With PET-OMat-S (machine-learned potential), we obtain for a (11-20) slab of Zn2CuPdBa4 [#187] (t_film = 11.2 Å) a surface energy σ of 0.35 J m⁻².

With HSE06, we obtain for a (11-20) slab of SrLi2Na2P2 [#166] (t_film = 4.4 Å) a surface energy σ of 0.57 J m⁻².

Calculations on a (10-11) slab of Mn6ZrGe6 [#191] (t_film = 11.5 Å) with PET-OMat-S (machine-learned potential) yield a surface energy σ of 1.48 J m⁻².

Calculations on the (110) surface of SnTe2 [Pa-3] (7.9 Å film) with LDA (remark: doubtful: it includes the strain energy of another functional's geometry) yield a surface energy σ of 0.37 J m⁻².

With HSE06, we obtain for a (100) slab of BiZrY [#139] (t_film = 8.5 Å) (remark: doubtful: it includes the strain energy of another functional's geometry) a surface energy σ of 1.30 J m⁻².

With PET-MAD-S 1.6 (machine-learned potential), we obtain for a (10-10) slab of silver aluminum selenide [#166] (t_film = 5.4 Å) a surface energy σ of 0.76 J m⁻².

Calculations on a (10-10) slab of SnZn3Y4 [#166] (t_film = 4.4 Å) with HSEsol (remark: doubtful: it includes the strain energy of another functional's geometry) yield a surface energy σ of 1.25 J m⁻².

Calculations on a (001) slab of Au2Ni [#12] (t_film = 6.7 Å) with HISS (remark: doubtful: it includes the strain energy of another functional's geometry) yield a surface energy σ of 0.93 J m⁻².

With PET-OMat-S (machine-learned potential), we obtain for the (010) surface of Mg2HgS3 [Fdd2] (18.2 Å film) a surface energy σ of 0.38 J m⁻².

With LDA, we obtain for a (001) slab of B19 IrW (t_film = 19.2 Å) (remark: doubtful: it includes the strain energy of another functional's geometry) a surface energy σ of 2.96 J m⁻².

Calculations on a (10-10) slab of Ga4Rh2IrSr [#166] (t_film = 6.1 Å) with HSE06 (remark: doubtful: it includes the strain energy of another functional's geometry) yield a surface energy σ of 1.47 J m⁻².

With PBEsol, we obtain for a (11-20) slab of ZrHfSbAs [#164] (t_film = 3.9 Å) a surface energy σ of 1.20 J m⁻².

Calculations on a (10-11) slab of strontium titanate [#148] (t_film = 8.9 Å) with r2SCAN+D3(BJ) yield a surface energy σ of 1.00 J m⁻².

Calculations on a (001) slab of Pt2Fe [#139] (t_film = 22.6 Å) with PBEsol yield a surface energy σ of 1.86 J m⁻².

Calculations on the (100) surface of NaCa3Bi2H [Immm] (6.9 Å film) with HSE06 (remark: doubtful: it includes the strain energy of another functional's geometry) yield a surface energy σ of 0.94 J m⁻².

Calculations on a (110) slab of PdPtCa2 [#225] (t_film = 7.3 Å) with SevenNet-l3i5 (machine-learned potential) yield a surface energy σ of 0.50 J m⁻².

With HSE06, we obtain for a (11-20) slab of In5P3As2 [#166] (t_film = 5.8 Å) (remark: doubtful: it includes the strain energy of another functional's geometry) a surface energy σ of 0.57 J m⁻².

Calculations on a (110) slab of Rh5Ir3 [#123] (t_film = 7.6 Å) with PBEsol yield a surface energy σ of 3.11 J m⁻².

With PBEsol, we obtain for a (100) slab of zinc diphosphide [#33] (t_film = 9.2 Å) a surface energy σ of 0.62 J m⁻².

With r2SCAN, we obtain for a (110) slab of CuPd8 [#139] (t_film = 17.3 Å) a surface energy σ of 1.71 J m⁻².

Calculations on the (110) surface of Pd8Au2Te [C2/m] (7.8 Å film) with PBEsol yield a surface energy σ of 1.65 J m⁻².

Calculations on the (11-20) surface of V4AlC2P [P-6m2] (4.4 Å film) with SevenNet-l3i5 (machine-learned potential) yield a surface energy σ of 2.42 J m⁻².

Calculations on a (0001) slab of Ir3Ta [#166] (t_film = 17.8 Å) with r2SCAN yield a surface energy σ of 2.83 J m⁻².

Calculations on a (100) slab of SrLi2AsH [#63] (t_film = 6.3 Å) with LDA (remark: doubtful: it includes the strain energy of another functional's geometry) yield a surface energy σ of 0.80 J m⁻².

Calculations on a (100) slab of AuSrP [#71] (t_film = 4.3 Å) with PET-OMat-S (machine-learned potential) yield a surface energy σ of 0.69 J m⁻².

Calculations on a (001) slab of Ga6Co5Fe [#71] (t_film = 6.0 Å) with HSE06 (remark: doubtful: it includes the strain energy of another functional's geometry) yield a surface energy σ of 0.41 J m⁻².

With BEEF-vdW, we obtain for a (110) slab of CuIrLaCa [#38] (t_film = 8.6 Å) (remark: doubtful: it includes the strain energy of another functional's geometry) a surface energy σ of 0.83 J m⁻².

With PBEsol, we obtain for a (100) slab of Zn2CuAg [#119] (t_film = 7.4 Å) a surface energy σ of 1.34 J m⁻².

With HSE06, we obtain for a (001) slab of MoNb2 [#139] (t_film = 14.6 Å) (remark: doubtful: it includes the strain energy of another functional's geometry) a surface energy σ of 2.62 J m⁻².

With HSE06, we obtain for the (010) surface of Hf2ZrIn3 [Cmmm] (13.1 Å film) (remark: doubtful: it includes the strain energy of another functional's geometry) a surface energy σ of 1.42 J m⁻².

Calculations on a (110) slab of NiTaTi2 [#123] (t_film = 4.2 Å) with MACE-MPA-0 (machine-learned potential) yield a surface energy σ of 1.87 J m⁻².

With HISS, we obtain for a (110) slab of AlAuS2 [#13] (t_film = 12.6 Å) (remark: doubtful: it includes the strain energy of another functional's geometry) a surface energy σ of 0.64 J m⁻².